First-principles data

| Crystal | Space group | Case | Method | Remark | Result |
|---|---|---|---|---|---|
| YNi<sub>2</sub>Ge<sub>2</sub> (yttrium nickel germanide) | I4/mmm | - | HSE06 | not checked against measurements; this method has a lower state, which isn't used | areal ballistic conductance for transport normal to the (001) plane 0.765 ×10¹⁵ S/m²; areal ballistic conductance for transport normal to the (100) plane 0.626 ×10¹⁵ S/m²; areal ballistic conductance for transport normal to the (110) plane 0.606 ×10¹⁵ S/m²; areal ballistic conductance for transport normal to the (101) plane 0.670 ×10¹⁵ S/m²; areal ballistic conductance for transport normal to the (111) plane 0.630 ×10¹⁵ S/m²; ⟨G/A⟩ in the ballistic limit, averaged over all plane normals 0.686 ×10¹⁵ S/m² |
| TiNiGe (titanium nickel germanide) | Pnma | r2SCAN-optimized geometry with lattice parameters b < a < c | HSE06 | its Fermi surface is small, so slight doping could change this greatly | areal ballistic conductance for transport normal to the (001) plane 0.0406 ×10¹⁵ S/m²; areal ballistic conductance for transport normal to the (100) plane 0.0315 ×10¹⁵ S/m²; areal ballistic conductance for transport normal to the (010) plane 0.0635 ×10¹⁵ S/m²; areal ballistic conductance for transport normal to the (110) plane 0.0580 ×10¹⁵ S/m²; areal ballistic conductance for transport normal to the (101) plane 0.0361 ×10¹⁵ S/m²; areal ballistic conductance for transport normal to the (011) plane 0.0593 ×10¹⁵ S/m² |